Simulation summary

Crystal & Space group & Case & Method & Remark & Result \\
\hline
Al3B2As5(100) surface & I-4m2 & 3.7-Å-thick slab & r2SCAN & - & VBM depth below vacuum 5.33 eV \\
CdZn4S2Se3(11-20) surface & R3m & 4.0-Å-thick slab & HISS & - & computed lowest direct band-gap energy E_dir 3.795 eV \\
Ca2Pt3Zn & R-3m & neutral H at an interstitial site (H_{i}), 24-site supercell & r2SCAN & - & largest atomic shift in the host crystal 0.132 Å \\
LaCu2Sb2S2O4 & Fmmm & Mn substituting for Cu, 1 in 6 & r²SCAN+rVV10 & - & ΔE_sub -1.76 eV \\
Mn3Co2Pt3Ni4 & P4mm & - & TASK & - & DOS near EF (about ±0.4 eV) 0.652 states/eV per atom; spin polarization near the Fermi level -50.67 %; largest local magnetic moment (spin contribution) 4.084 μ_B \\
CrGaSe3 & Cmc2_1 & isolated sheet, 2 monolayers & HSE06 & - & conduction band minimum below the vacuum level 4.82 eV \\
Mg5Pd & P4/mmm & - & HSE06 & - & DOS near EF (about ±0.4 eV) 0.304 states/eV per atom \\
V4SiSb2 & I4/mcm & (101) surface, 10.5 Å film & GAM & - & DOS near EF (about ±0.2 eV) 0.985 states/eV per atom \\
Zr2N2Te & P63/mmc & (11-20) surface, 5.5 Å film & HSE06 & - & conduction band minimum below the vacuum level 4.67 eV \\
Ru3Co(10-10) surface & P6_3/mmc & 9.1-Å-thick slab & vdW-DF-C09 & - & workfunction 4.84 eV \\
HfTaCN & P3m1 & (11-20) surface, 9.3 Å film & PBEsol & - & E_surf 3.43 J/m2 \\
Ti6TlSnC2 & Fm-3m & - & vdW-DF-cx & - & formation energy -0.62 eV per atom \\
UNi2Al3 & Cmmm & neutral Al vacancy (V_{Al}) (site 1 of 2), 36-atom supercell, elemental reference states & PBEsol & - & energy of formation 2.12 eV \\
Fe7InC2 & Fm-3m & - & HSE06 & doubtful: the run may have ended in a false, metastable or unconverged electronic or spin state & elastic stiffness coefficient c11 139.4 GPa; elastic stiffness coefficient c12 210.8 GPa; elastic stiffness coefficient c44 58.37 GPa; highest zone-center phonon frequency of the computed cell 720.6 cm-1 \\
CsSrBr3(11-20) surface & R3c & 12.5-Å-thick slab & HSE06 & - & conduction band minimum below the vacuum level 2.01 eV \\
HfMo2Ga2(100) surface & P4/mbm & 10.3-Å-thick slab & vdW-DF3-opt1 & doubtful: it includes the strain energy of another functional's geometry & E_surf 2.73 J/m2 \\
LiSb3O4Cl2 & Amm2 & Bi substituting for Sb (site 1 of 3), 1 in 9 & PBE0 & - & computed largest energy gap near the Fermi level 3.627 eV; computed HOMO-LUMO gap 3.627 eV \\
ScCuSnS3 & Cmc21 & (110) surface, 10.8 Å film & HSE06 & - & E_surf 0.35 J/m2 \\
Zn3Al & P4/mmm & (110) surface, 7.8 Å film & PBEsol & doubtful & workfunction 4.53 eV \\
Zr3Pt3Zn2Ga & Amm2 & - & SG4 & doubtful: it includes the strain energy of another functional's geometry & formation energy -0.88 eV per atom \\
Ti2TaNi2Al5 & P4/mbm & neutral Ta-on-Ni antisite (Ta_{Ni}), 40-site supercell & r2SCAN & - & DOS near EF (about ±0.4 eV) 0.574 states/eV per atom \\
Pt2Ag3 & R-3m & substitutional Cd impurity at the Ag site (Cd_{Ag}) (next to 6 Ag and 6 Pt), 1-in-21 replacement & rev-vdW-DF2 & - & DOS near EF (about ±0.4 eV) 0.396 states/eV per atom \\
WMoS2Se2 & P2/m & - & vdW-DF2 & doubtful: it includes the strain energy of another functional's geometry & formation energy -0.55 eV per atom \\
Zr3Al2O & P4_132 & substitutional Cl impurity at the O site (Cl_{O}), 1-in-4 replacement & MACE-MPA-0 (machine-learned potential) & - & ΔE_sub 4.71 eV \\